Crystal & Case & Theory & Remark & Result \\
\hline
amorphous mixed oxide of indium, gallium and zinc in the atomic proportions 3:1:1 & O atom (bonded to 2 In and 2 Zn; 2.58 Å from the defect) at an O vacancy (charge +2; the missing O was bonded to 2 In and 2 Zn; nearest metals Zn at 2.2 Å, In at 2.4 Å, In at 2.5 Å, Zn at 2.7 Å and Ga at 3.4 Å) & HSE06 on r2SCAN geometries & such values missed their lab check; a learned potential made the glass & C_Q(¹⁷O) 1.98 MHz \\
InGaZnO$_{4}$ in a low-density amorphous state at 5.24 g/cm³ & O atom (bonded to 1 In, 1 Ga and 1 Zn at 1.86 to 2.11 Å), quenched structure 8, no defects & r2SCAN & such values missed their lab check; a learned potential made the glass & C_Q(¹⁷O) 3.18 MHz; asymmetry η$_{Q}$ of the quadrupole coupling tensor 0.08 \\
amorphous mixed oxide of indium, gallium and zinc in the atomic proportions 3:2:1 & O atom (bonded to 1 In, 1 Ga and 1 Zn; 2.65 Å from the defect) at an O vacancy holding one H (charge +1; as H on metal; the missing O was bonded to 2 In and 1 Zn; nearest metals In at 1.9 Å, Zn at 2.3 Å, In at 2.6 Å, Ga at 2.9 Å and Ga at 3.3 Å) & r2SCAN & such values missed their lab check; a learned potential made the glass; includes a lasting rearrangement of the glass & C_Q(¹⁷O) 4.38 MHz; asymmetry η$_{Q}$ of the quadrupole coupling tensor 0.63 \\
amorphous In-Ga oxide (In:Ga = 1:5) & O atom (bonded to 1 In and 2 Ga; 2.98 Å from the defect) at an O vacancy (charge 0; the missing O was bonded to 1 In and 3 Ga; nearest metals Ga at 1.3 Å, In at 2.2 Å, Ga at 2.4 Å, Ga at 3.0 Å and In at 3.5 Å) & r2SCAN & such values missed their lab check; a learned potential made the glass & C_Q(¹⁷O) 4.58 MHz; asymmetry η$_{Q}$ of the quadrupole coupling tensor 0.17 \\
amorphous In-Ga-Zn oxide (In:Ga:Zn = 1:1:2) & O atom (bonded to 2 In, 1 Ga and 1 Zn; 2.98 Å from the defect) at an O vacancy holding one H (charge +1; as H on metal; the missing O was bonded to 1 In, 1 Ga and 2 Zn; nearest metals Zn at 2.0 Å, Zn at 2.0 Å, In at 2.2 Å, Ga at 2.5 Å and Zn at 3.4 Å) & LAK on r2SCAN geometries & such values missed their lab check; a learned potential made the glass; the sign means little, as η is near 1 & C_Q(¹⁷O) -2.35 MHz \\
amorphous mixed oxide of indium, gallium and zinc in the atomic proportions 1:3:6 & O atom (neighbours Ga at 1.84 Å (which has 4 O), Ga at 1.96 Å (3 O), Zn at 2.08 Å (4 O), Zn at 2.14 Å (5 O); 3.02 Å from the defect) at an O vacancy holding two H (charge 0; as two H on metals; the missing O was bonded to 1 Ga and 3 Zn; nearest metals Zn at 2.0 Å, Zn at 2.1 Å, Ga at 2.6 Å, Zn at 2.8 Å and Zn at 3.3 Å) & LAK on r2SCAN geometries & such values missed their lab check; a learned potential made the glass & C_Q(¹⁷O) -3.29 MHz; asymmetry η$_{Q}$ of the quadrupole coupling tensor 0.89 \\
amorphous indium zinc oxide with an atomic In:Zn ratio of 1:1 & O atom (bonded to 2 In and 2 Zn at 2.02 to 2.20 Å) (the lower in coupling of 2 such), quenched structure 1, no defects & LAK on r2SCAN geometries & such values missed their lab check; a learned potential made the glass & C_Q(¹⁷O) -3.03 MHz \\
amorphous mixed oxide of indium, gallium and zinc in the atomic proportions 1:3:2 & O atom (bonded to 2 In and 1 Ga at 1.86 to 2.20 Å), quenched structure 5, no defects & r2SCAN with semicore states & such values missed their lab check; a learned potential made the glass & C_Q(¹⁷O) -4.05 MHz \\
amorphous mixed oxide of indium, gallium and zinc in the atomic proportions 3:1:2 & O atom (bonded to 3 In and 1 Zn at 2.10 to 2.35 Å), quenched structure 2, no defects & r2SCAN & such values missed their lab check; a learned potential made the glass; the sign means little, as η is near 1 & C_Q(¹⁷O) -1.33 MHz; asymmetry η$_{Q}$ of the quadrupole coupling tensor 0.91 \\
amorphous In-Ga-Zn oxide (In:Ga:Zn = 2:1:1) & O atom (bonded to 2 In and 1 Ga; 3.57 Å from the defect) at an O vacancy (charge +2; the missing O was bonded to 2 In and 1 Zn; nearest metals In at 2.5 Å, In at 2.5 Å, Zn at 2.6 Å, Ga at 2.7 Å and Ga at 3.4 Å) & LAK on r2SCAN geometries & such values missed their lab check; a learned potential made the glass & C_Q(¹⁷O) 3.79 MHz \\
amorphous mixed oxide of indium, gallium and zinc in the atomic proportions 4:2:3 & O atom (bonded to 3 In; 3.62 Å from the defect) at interstitial H (charge -1; as H on metal; nearest metals In at 1.7 Å, In at 2.4 Å, In at 3.1 Å, Zn at 3.3 Å and Zn at 3.6 Å) & LAK on r2SCAN geometries & such values missed their lab check; a learned potential made the glass; usually not the lowest form at this charge & C_Q(¹⁷O) 5.78 MHz \\
amorphous In-Ga-Zn oxide (In:Ga:Zn = 1:2:1) & O atom (bonded to 1 In and 2 Ga; 3.84 Å from the defect) at interstitial H (charge +1; as a hydroxyl; nearest metals In at 2.5 Å, Ga at 2.5 Å, In at 2.6 Å, Ga at 3.0 Å and Ga at 3.0 Å) & r2SCAN & such values missed their lab check; a learned potential made the glass; includes a lasting rearrangement of the glass & C_Q(¹⁷O) 4.71 MHz; asymmetry η$_{Q}$ of the quadrupole coupling tensor 0.63 \\
amorphous indium gallium oxide with an atomic In:Ga ratio of 2:1 & O atom (bonded to 2 In and 1 Ga; 2.67 Å from the defect) at interstitial H (charge -1; as H on metal; nearest metals In at 1.9 Å, In at 1.9 Å, Ga at 2.5 Å, Ga at 2.6 Å and In at 3.2 Å) & LAK on r2SCAN geometries & such values missed their lab check; a learned potential made the glass; usually not the lowest form at this charge; includes a lasting rearrangement of the glass & C_Q(¹⁷O) 4.07 MHz \\
amorphous mixed oxide of indium, gallium and zinc in the atomic proportions 4:1:1 & O atom (bonded to 3 In and 1 Zn at 2.06 to 2.39 Å), quenched structure 2, no defects & r2SCAN with semicore states & such values missed their lab check; a learned potential made the glass & C_Q(¹⁷O) 3.05 MHz \\
amorphous mixed oxide of indium, gallium and zinc in the atomic proportions 1:4:1 & O atom (bonded to 2 In and 2 Zn; to 2 In and 1 Zn without the defect; 2.79 Å from the defect) at interstitial H (charge -1; as H on metal; nearest metals Ga at 1.6 Å, Zn at 2.5 Å, Ga at 2.7 Å, In at 2.9 Å and In at 3.3 Å) & HSE06 on r2SCAN geometries & such values missed their lab check; a learned potential made the glass; usually not the lowest form at this charge; the sign means little, as η is near 1 & C_Q(¹⁷O) -3.83 MHz \\
amorphous Ga2O3 & O atom (bonded to 3 Ga; 3.90 Å from the defect) at interstitial H (charge -1; as a hydroxyl; nearest metals Ga at 2.4 Å, Ga at 2.6 Å, Ga at 2.7 Å, Ga at 2.8 Å and Ga at 2.9 Å) & HSE06 on r2SCAN geometries & such values missed their lab check; a learned potential made the glass; metals trap two of the electrons, and in HSE06 such forms are almost never as stable as charge +1; includes a lasting rearrangement of the glass & C_Q(¹⁷O) 5.24 MHz \\